DFT (LDA) gives YBaCuFeO5 (P4mm, No. 99) (-1.5% uniaxial strain along [001]) (remark: doubtful) a density of electronic states g(E) within roughly 0.2 eV on either side of the Fermi level of 0.446 states/eV per atom.